crystal & theory & remark & shortest adatom–Cu bond length at the saddle point of the hop with the lowest activation energy [Å] & Δz from the clean surface's topmost atom, at the saddle point of the hop with the lowest activation energy [Å] & Bader charge at the transition state of the lowest-barrier hop [e] & size of the adatom's Hirshfeld spin moment at the activated state of the easiest hop [μ_B] \\
\hline
a single Ru adatom on Cu(111) with In in a quarter of its top layer & r2SCAN+rVV10 & functionals disagree on its spin; the added element's arrangement is assumed & 2.29 & 1.18 & -0.12 & 2.00 \\